## scandium lithium selenide (ScLiSe2) (space group R3m, #160)
GGA-PBEsol results
minimum optical phonon frequency ω_min at the Γ point (imaginary modes negative): 99.68 1/cm
orientationally averaged electronic relative permittivity ε_r,∞: 7.261
zero-frequency electronic refractive index (directional average): 2.695
extraordinary minus ordinary refractive index: -0.616

## strontium manganese lead telluride (Sr2MnPbTe4) (space group P2/m, #10)
r²SCAN results
minimum optical phonon frequency ω_min at the Γ point (imaginary modes negative): 41.65 1/cm